## near-interfacial C_i defect in the SiO2-on-4H-SiC(11-20) structure, 0.9 Å into the amorphous SiO2 from interface 1, bonded to 1 C + 2 Si at charge +2, bonded to 1 C + 2 Si at charge -2
hybrid DFT (HSE06) results
remark: one site in one model
net spin moment (charge state +1): 1 μB
length of the C atom's shortest bond, to C (charge state +1): 1.291 Å
intrinsic atomic orbital (IAO) charge of the C atom (charge state +1): -0.46 e
largest Hirshfeld spin of one atom, on C (charge state +1): 0.32 μB

## V_O + NH near the interface of a-SiO2 on a-InGaZnO4 (model no. 2), 1.7 Å into the amorphous SiO2 from interface 1
hybrid DFT (HSE06) results
remark: one site in one model
net spin moment (charge state +2): 0.00 μB